Simulation summary

formula; space group; case; functional; remark; surface formation energy [J m⁻²]
AlSr; P6₃/mmc; (10-10) surface plane, 7.7 Å film; HSE06; doubtful: it includes the strain energy of another functional's geometry; 0.85
Co4Pd; P-3m1; (10-11) surface, 8.8 Å film; PBEsol; -; 2.41
AsS₃Sc₄; I4/mmm; (100) surface plane, 5.2 Å film; PET-OMAD-S (machine-learned potential); -; 0.65
Mg₅Zr₄; I4/mmm; (100) surface plane, 9.8 Å film; r²SCAN+SOC; doubtful: it includes the strain energy of another functional's geometry; 1.14
CuNi₂Ti; Pmmn; (100) surface plane, 8.3 Å film; r2SCAN; -; 2.12
Ga₂InP₂Sb; Imm2; (010) surface plane, 10.3 Å film; PET-MAD-S 1.6+D3(BJ) (machine-learned potential); -; 0.78
AuIn₈; I4/mmm; (100) surface plane, 14.7 Å film; r2SCAN; doubtful: the cells may differ in a second way, such as a distortion that only some of them made, so their differences needn't come from the stated change; 0.39
NiSiTh; I4₁md; (110) surface plane, 10.0 Å film; r²SCAN+rVV10; -; 1.83
FeTi₂; I4/mmm; (110) surface plane, 8.3 Å film; HSE06; doubtful: it includes the strain energy of another functional's geometry; 2.30
half-Heusler MgPdSb; F-43m; (110) surface plane, 11.1 Å film; HSE06; doubtful: it includes the strain energy of another functional's geometry; 0.91
Ag₂Cu₇; I4/mmm; (110) surface plane, 7.7 Å film; r2SCAN; -; 1.44
K₂MoO₂S₂ (potassium dithiomolybdate); C2/c; (001) surface plane, 4.1 Å film; WC; doubtful: it includes the strain energy of another functional's geometry; 0.16
YRh2As2; P4/nmm; (100) surface, 8.3 Å film; LDA; doubtful: it includes the strain energy of another functional's geometry; 1.32
AgAu₂Zn; R-3m; (11-20) surface plane, 8.6 Å film; r²SCAN+SOC; doubtful: it includes the strain energy of another functional's geometry; 1.02
ordered Cs₁.₅Rb₀.₅NaAs; P3m1; (11-20) surface plane, 5.4 Å film; r2SCAN; -; 0.19
Ta3AsP2; P-6m2; (11-20) surface, 9.9 Å film; r²SCAN+SOC; doubtful: it includes the strain energy of another functional's geometry; 2.50
TaNb2Ge6; C222; (001) surface, 6.7 Å film; HSE06; doubtful: it includes the strain energy of another functional's geometry; 2.06
Sc3Te2S2; C2/m; (010) surface, 9.4 Å film; HSE06; doubtful: it includes the strain energy of another functional's geometry; 0.70
B2 cesium hydride; -; (110) surface plane, 13.1 Å film; r²SCAN+D3(BJ); doubtful: it includes the strain energy of another functional's geometry; 0.26
VW; Cmmm; (100) surface, 13.8 Å film; PBEsol; -; 3.79
SrIn2Bi; Pmmn; (100) surface, 4.9 Å film; r2SCAN; -; 0.39
Y3FeAg; P21/m; (010) surface, 3.8 Å film; PBEsol; -; 1.12
Mo₈Ta₂W; C2/m; (001) surface plane, 13.6 Å film; MACE-MPA-0 (machine-learned potential); -; 3.37
CuLa₂NiPd; P2₁/m; (010) surface plane, 6.2 Å film; r2SCAN; -; 1.10
CuBi3O6; P2/m; (110) surface, 6.3 Å film; HSEsol; doubtful: it includes the strain energy of another functional's geometry; 0.28
Ca2Pd2Ag; Immm; (100) surface, 6.7 Å film; r²SCAN+SOC; doubtful: it includes the strain energy of another functional's geometry; 1.04
V3Ag2; I4/mmm; (110) surface, 6.4 Å film; PBEsol; -; 1.94
Rh₅Zn; P4/mmm; (101) surface plane, 10.5 Å film; SevenNet-0 (machine-learned potential); -; 1.83
Al₂C; P-3m1; (11-20) surface plane, 6.2 Å film; HSE06; doubtful: it includes the strain energy of another functional's geometry; 2.01
Ga₄MoRh₅; P4/mmm; (101) surface plane, 11.3 Å film; r²SCAN+rVV10; -; 2.51
GeNiPt₅Si₂; I-4m2; (100) surface plane, 7.8 Å film; HSE06; doubtful: it includes the strain energy of another functional's geometry; 1.43
Al₂Au₈Zn; P-1; (001) surface plane, 19.8 Å film; SOGGA; doubtful: it includes the strain energy of another functional's geometry; 1.23